DFT results

Compound & Method & Remark & log10 of an upper bound on the high-pressure rate constant in s⁻¹ at 200 °C & log10 of an upper bound on the high-pressure rate constant in s⁻¹ at 300 °C & log10 of an upper bound on the high-pressure rate constant in s⁻¹ at 400 °C \\
\hline
gas-phase reaction TeH(iPr) → TeH + iPr & a collision-limit estimate on r²SCAN-D4//PBE0-D3(BJ) & not checked against measurements; spin-orbit coupling is treated only roughly & -2.1 & 1.4 & 3.8 \\
gas-phase reaction W(NtBu)2(OtBu)2 → W(NtBu)2(OtBu) + OtBu & a collision-limit estimate on ωB97M(2)//PBE0-D3(BJ) & not checked against measurements & -26.9 & -18.4 & -12.4 \\